Simulation summary

1. the reaction Pt(acac)2(g) + 6 H2O(g) → Pt(s) + 10 CO(g) + 13 H2(g), acac: acetylacetonate: optB88-vdW//rev-vdW-DF2 (remark: this method missed its lab check, putting depositions too far uphill) electronic reaction energy 14.41 eV, reaction free energy with each gas at 1 bar (200 °C) 0.95 eV, reaction free energy with each gas at 1 bar (300 °C) -1.22 eV, reaction free energy with each gas at 1 bar (400 °C) -3.41 eV
2. reaction Ru(PhEt)(chd)(g) + 35/4 O2(g) → Ru(s) + C6H6(g) + 8 CO2(g) + 9/2 H2(g) + 3/2 H2O(g), PhEt: ethylbenzene, chd: 1,3-cyclohexadiene: rev-vdW-DF2 (remark: this method missed its lab check, putting depositions too far uphill) electronic reaction energy -35.06 eV, reaction free energy with each gas at 1 bar (200 °C) -38.75 eV, reaction free energy with each gas at 1 bar (300 °C) -39.38 eV, reaction free energy with each gas at 1 bar (400 °C) -40.03 eV
3. the reaction Ru(acac)3(g) + 3 Al(C2H5)3(g) → RuAl(s) + 2 Al(C2H5)2(acac)(g) + 3/4 CHCCCH(g) + 5 C2H4(g) + 2 CO(g) + 21/4 H2(g), acac: acetylacetonate: optB88-vdW//rev-vdW-DF2 (remark: this method missed its lab check, putting depositions too far uphill) electronic reaction energy 4.75 eV, reaction free energy with each gas at 1 bar (200 °C) -3.77 eV, reaction free energy with each gas at 1 bar (300 °C) -5.24 eV, reaction free energy with each gas at 1 bar (400 °C) -6.71 eV
4. reaction Ir(hfac)(CO)2(g) + 25/2 H2(g) → Ir(s) + 2 CO2(g) + 5 CH4(g) + 6 HF(g), hfac: hexafluoroacetylacetonate: rev-vdW-DF2 (remark: this method missed its lab check, putting depositions too far uphill) electronic reaction energy -10.20 eV, reaction free energy with each gas at 1 bar (200 °C) -9.10 eV, reaction free energy with each gas at 1 bar (300 °C) -9.23 eV, reaction free energy with each gas at 1 bar (400 °C) -9.33 eV
5. reaction 9 MoO2Br2(g) + 13 SiCl4(g) + 26 H2(g) → Mo3Si(s) + 6 MoOBr3(g) + 12 SiO(g) + 52 HCl(g): optB88-vdW//rev-vdW-DF2 (remark: this method missed its lab check, putting depositions too far uphill) electronic reaction energy 58.47 eV, reaction free energy with each gas at 1 bar (200 °C) 40.08 eV, reaction free energy with each gas at 1 bar (300 °C) 36.31 eV, reaction free energy with each gas at 1 bar (400 °C) 32.59 eV
6. reaction Co(acac)2(g) + 2 SiH3N(CH3)2(g) → CoSi2(s) + 2 HN(CH3)2(g) + 2 CH3CCH(g) + 2 HCHO(g) + 2 CO(g) + 3 H2(g), acac: acetylacetonate: optB88-vdW//rev-vdW-DF2 (remark: this method missed its lab check, putting depositions too far uphill) electronic reaction energy 7.51 eV, reaction free energy with each gas at 1 bar (200 °C) 1.23 eV, reaction free energy with each gas at 1 bar (300 °C) 0.06 eV, reaction free energy with each gas at 1 bar (400 °C) -1.10 eV
7. reaction Ni(EtCp)2(g) + 3/2 AlI3(g) → NiAl(s) + 1/2 AlI(g) + 7 C2H2(g) + 4 HI(g): RPBE//rev-vdW-DF2 (remark: this method missed its lab check, putting depositions too far uphill) electronic reaction energy 17.70 eV, reaction free energy with each gas at 1 bar (200 °C) 9.89 eV, reaction free energy with each gas at 1 bar (300 °C) 8.51 eV, reaction free energy with each gas at 1 bar (400 °C) 7.12 eV
8. the reaction MoO2(acac)2(g) + 3 HCOOH(g) → Mo(s) + 2 CH2CCHC(CH2)OH(g) + 3 CO2(g) + 4 H2O(g), acac: acetylacetonate: r2SCAN+rVV10//rev-vdW-DF2 (remark: this method missed its lab check, putting depositions too far uphill) electronic reaction energy 5.68 eV, reaction free energy with each gas at 1 bar (200 °C) 1.81 eV, reaction free energy with each gas at 1 bar (300 °C) 1.06 eV, reaction free energy with each gas at 1 bar (400 °C) 0.31 eV